Simulation summary

amorphous HfO2 with 6.7 OH per nm², Hf atom (in C6H16HfN2; bonded to 2 N, and to 3 O of the surface) of the adsorbed product of the step O-H* + O-Hf(NEtMe)3* → (O)2Hf(NEtMe)2* + HNEtMe (earlier: Hf(NEtMe)4 binds at O-H and loses NEtMe as HNEtMe), coverage 0.84 per nm² / PBEsol ΔSCF on r²SCAN+rVV10 geometries (remark: its lab check passed, but had no case like this; one small patch, and a learned potential made the glass; the product may have lower forms; less sure for a transition metal in a compound) / core-level Hf 4f7/2 binding-energy shift (relative to the substrate's own line) -0.35 eV